Compound	Symmetry	Case	Functional	Remark	Net spin moment of the cell [μB]	Largest spin moment on one atom [μB]
Ba$_{2}$LaFeO$_{6}$	Fm$\bar{3}$m	K on the Ba site, 1-in-8 replacement	r²SCAN+rVV10	not the ground state	13	2.513
ordered Mg$_{0.25}$Zn$_{0.75}$O	Pmc2$_{1}$	N on the O site (site 1 of 4), dopant: N, 6.25%	BEEF-vdW	-	1.001	0.498